Calculated properties

ErKO₂ (R-3m) / r2SCAN (remark: 4f moments left out) / net magnetic moment 0.00 μB per atom
Hg₂I₆Ti (R-3) / vdW-DF3-opt2 / formation energy -0.45 eV per atom
Li4BN5 (P4/mmm) / PBE / density 1.43 g/cm³ / cohesive energy 4.45 eV/atom
K3Ba2SrBi3 (Imm2) / r²SCAN+rVV10 / formation energy -0.85 eV per atom
F₄GdRb (P4/mmm) / r2SCAN / theoretical band gap 5.87 eV
InTi₃ (Pmmn) / r2SCAN / bulk modulus 107 GPa
NbPd₂Rh (P4/mmm) / r2SCAN / formation energy -0.44 eV per atom
rock-salt AsLa (Fm-3m) / PBE / net magnetic moment 0.00 μB per atom
KEuO2 (R-3m) / HSE06 / largest atomic moment 5.92 μB / magnetisation 1.04 T / lead of parallel spins over the best other order 0.0 meV per magnetic atom
HfRh (Pm-3m) / r2SCAN / bulk modulus 190 GPa
BaCa₂F₆ (P-3m1) / HSE06 / volume 15.7 Å³ per atom
Eu₃InO (Pm-3m) / r2SCAN / formation energy -1.52 eV per atom